{"compound": "NdThGeTaO8", "space_group": "I-4, No. 82", "method": "r²SCAN, of the electrons alone, at long wavelengths", "linear birefringence": 0.037, "refr. index": 2.052}
{"compound": "LiAgScInO4", "space_group": "P21/m, No. 11", "system": "Cd replacing In", "method": "the study of a defect (r²SCAN, against HSE06's band edges)", "E_f(defect) at E_F = (E_V + E_C)/2 for the most favorable chemical potentials [eV]": 0.19}